## RaBe2P2 (space group I4/mmm)
r²SCAN results
volume: 18.9 Å³ per atom